Task: estimate the r²SCAN result for MgRh2As [Fm-3m].
Answer: D_calc 8.83 g cm⁻³, formation energy with respect to competing phases 191 meV atom⁻¹, energy of cohesion 4.29 eV/atom and DOS at the Fermi level 0.38 per eV per atom

Task: estimate the r²SCAN result for SrMg2Hg [#63].
Answer: D_calc 5.01 g cm⁻³, formation energy with respect to competing phases 7 meV atom⁻¹, energy of cohesion 1.74 eV/atom and DOS at the Fermi level 0.54 per eV per atom

Q: What does PBEsol give for SrAlTcO6 [#216]?
A: The D_calc is 4.84 g cm⁻³.

Q: What does r²SCAN give for silver sulphide (Ag2S) [#29]?
A: The D_calc is 6.56 g cm⁻³ and the energy of cohesion is 3.03 eV/atom.
Experiment gives Ag2S (P21/c) a cohesive energy of 3.03 eV per atom (heats of formation). Experiment gives Ag2S (acanthite, III, monoclinic, P21/c) a density of 7.248 g/cm³ (298 K, X-ray density).